## trigonal Ni₆Cu₃GaSi₂ (nickel copper gallium silicide) in P3̄m1, (0001) slab, slab: large
r2SCAN meta-GGA results
r2SCAN-calculated carbon adsorption energy ΔE_C: 4.63 eV
CH₃ adsorption energy (r2SCAN): 0.72 eV
E_ads(C) − E_ads(CH₃) (r²SCAN): 3.91 eV